Calculated properties

r2SCAN gives the (110) surface of Ca3BSb (space group Pm-3m) a work function of 2.1 eV.